First-principles data

Crystal & Case & Method & Remark & ΔEB(Ni 2p3/2) relative to the substrate line [eV] & Ni 2p3/2 initial-state shift vs. the substrate line [eV] & Final-state component of the Ni 2p3/2 CLS (referenced to the substrate line) [eV] \\
\hline
clean NiSi(010) slab (Miller indices referred to the Pnma cell with b shortest) & surface Ni atom (bonded to 4 Si, and to Cl of the adsorbate; 0.2 Å above the adsorbate-free surface's top heavy atom) beside intact adsorbed SiMe3Cl, surface coverage 0.89 nm⁻² & r2SCAN ΔSCF on r2SCAN+rVV10 geometries & its lab check passed, but had no case like this; the thin slab distorts; the surface is metastable, as it has a lower form; at best metastable, as a reacted form is lower & -0.89 & -0.89 & 0.00 \\